Computed values

crystal; symmetry; case; theory; incompressibility [GPa]; experiment
K3AlGe2Ta4O17; C2/m; -; r2SCAN; 210; -
NbTiS; P4/nmm; -; r2SCAN; 65; -
RuZrNi2Cl12; P2/c; -; r2SCAN+U+rVV10; 20; -
MoCu2O5; C2/m; -; r2SCAN+U; 64; -
RuMn3Si; P2_12_12_1; -; r2SCAN; 140; -
pure-silica chabazite (SiO2); R-3m; -; r2SCAN+rVV10; 60; SiO2 (phase not stated): bulk modulus 38 GPa (silica)
Au2PtHf4Si; Amm2; -; r2SCAN; 154; -
Cu3Ni9Ge10Si2; Pm; -; r2SCAN+rVV10; 136; -
AlMn3Y2; R-3m; -; r2SCAN; 64; -
Al8Ga6ZnIrSc16; Fm-3m; -; PBEsol; 85; -
AlFeLiH6; R3; -; r2SCAN; 47; -
Na4WO5; P-1; -; r2SCAN; 67; -
Nb2TiS4; Pnnm; -; PBEsol; 116; -
Ni2MnY2Si5; Ibam; -; r2SCAN; 122; -
B29P; P1; spin polarisation off; r2SCAN; 197; -
VNb2O3; P4/mmm; -; r2SCAN; 242; -
SrSi8; P-3m1; -; r2SCAN; 80; -
Co2CaN2; P-3m1; -; r2SCAN; 135; -
FeMn3C; Pm-3m; -; r2SCAN; 129; -
MoVTi4C3N3; P6_3/mmc; -; r2SCAN; 303; -
RhSr2O5; P2_1/c; -; r2SCAN; 95; -
lithium pertechnetate (LiTcO4); F-43m; -; r2SCAN; 22; -
PtLiSb; P6_3/mmc; -; LDA; 113; -
Ru40MoSi39; I4/m; -; r2SCAN; 279; -
MnPdGe; Pnma; -; r2SCAN; 111; -
ZrOSe; Pnma; -; r2SCAN+rVV10; 103; -
V3Mg4O7; C2/m; -; r2SCAN+U; 174; -
Sn2Nb2Zr3Si; Fmm2; -; r2SCAN; 137; -
HfGeS; P4/nmm; -; r2SCAN; 133; -
Ni3LiO4; I4_1; -; r2SCAN+U; 170; -
silver hexachlororhenate (Ag2ReCl6); P-31m; -; r2SCAN; 45; -
CsRb2AuPb3Sn; Pmn21; -; r2SCAN+rVV10; 16; -